SCAN predicts that CsRbPdH2 (Cmcm) (remark: doubtful: it includes the strain energy of another functional's geometry) has an energy of mixing from Cs2PdH2 and Rb2PdH2 in the I4/mmm structure of 5.486 meV/atom.